Simulation summary

## isolated Ru adatom on W(110) with 25% Bi in the top layer
RPBE results
remark: not checked against measurements; the adatom is metastable, as it's lower once it enters or rearranges the surface; it may sink or react before it hops; probably depends on the cell's size; the added element's arrangement is assumed
hopping diffusion barrier in the easiest direction: 1.270 eV
barrier for exchange with a surface atom: 0.219 eV

## single adsorbed Rh atom on Rh(111) surface-alloyed with Cr to 25% of the top layer
RPBE results
remark: not checked against measurements; the program warned about an electronic state; the added element's arrangement is assumed
hopping diffusion barrier in the easiest direction: 0.467 eV

## individual Mo adatom on Cu(111) at +1.5% (tensile) in-plane biaxial strain
RPBE results
remark: not checked against measurements
hopping diffusion barrier in the easiest direction: 0.020 eV

## single Mo adatom on fcc Co(111)
r²SCAN+rVV10 results
remark: this method missed its lab check on barriers
hopping diffusion barrier in the easiest direction: 0.262 eV

## isolated Ir adatom on the bare AlN(10-10) surface
HSE06//r²SCAN+rVV10 results
remark: the same calculation in r2SCAN+rVV10 missed its lab check on barriers; assumes that the spin changes freely along the path
hopping diffusion barrier in the easiest direction: 0.254 eV
hopping diffusion barrier in the second easiest direction: 1.582 eV

## single iridium atom on the (111) face of silver
r²SCAN+rVV10 results
remark: this method missed its lab check on barriers
hopping diffusion barrier in the easiest direction: 0.035 eV

## one adsorbed iridium atom on a dimerized Si(100)-(2×1) surface whose dimer atoms each carry a single chlorine atom
GGA-PBEsol results
remark: the same calculation in r2SCAN+rVV10 missed its lab check on barriers; the adatom is metastable, as it's lower once it enters or rearranges the surface; it may sink or react before it hops; it lies within the top layers, so is no ordinary adatom; the saddle lies beneath the surface
hopping diffusion barrier in the easiest direction: 1.153 eV

## isolated Mn adatom on the bare GaN(10-10) surface
GGA-PBEsol results
remark: the same calculation in r2SCAN+rVV10 missed its lab check on barriers; a lower route may have been missed
hopping diffusion barrier in the easiest direction: 0.507 eV
hopping diffusion barrier in the second easiest direction: 1.495 eV